First-principles data

## gas-phase dissociative ionization e⁻ + CF2=CFCH=CH2 → C2F3 + C2H3⁺ + 2 e⁻, parent molecule: 1,1,2-trifluoro-1,3-butadiene
B2GP-PLYP-D3(BJ)//ωB97X-D3(BJ) results
remark: this method's mean absolute error is over its lab check's limit
0 K thermochemical threshold energy: 13.92 eV

## gas-phase DEA pathway of TaCl₄(NSi₂H₆) with TaCl₄⁻ as the ionic fragment and NSi₂H₆ as the neutral fragment
B2GP-PLYP-D3(BJ)//ωB97X-D3(BJ) results
remark: not checked against measurements; a ground state's spin is unsure
0 K thermochemical threshold energy: 2.49 eV

## the gas-phase dissociative electron attachment e⁻ + YCl → Y + Cl⁻
CCSD(T)//ωB97X-D3(BJ) results
remark: not checked against measurements; an atom's spin-orbit lowering may be too small
0 K thermochemical threshold energy: 1.77 eV

## dissociative electron capture by Si(SiH₃)₃ in the gas phase giving Si(SiH₃)₂ + SiH₃⁻
CCSD(T)//ωB97X-D3(BJ) results
remark: not checked against measurements
0 K thermochemical threshold energy: 1.26 eV